First-principles data

NiAl4 (I4/mmm), neutral Ni-on-Al antisite (13-fold site), 45-atom cell by DFT-LDA => DOS near EF (about ±0.4 eV) 0.388 states/eV per atom
BaAu2Ga2 (I4/mmm, #139), H(i)×, 25-atom cell by DFT (PBEsol) => DOS near EF (about ±0.4 eV) 0.478 states/eV per atom
Sn2Ge3 (C2), Sb substituting for Sn (next to 2 Ge and 2 Sn), 1 in 12 by HSE06 hybrid DFT => DOS near EF (about ±0.4 eV) 0.169 states/eV per atom
TiCuAl (Imma), Ga substituting for Al, 1 in 12 by r2SCAN meta-GGA => DOS near EF (about ±0.4 eV) 0.507 states/eV per atom, spin polarization P close to the Fermi level -0.20 %, M_tot per cell 15.77 μ_B, largest local magnetic moment (spin contribution) 1.081 μ_B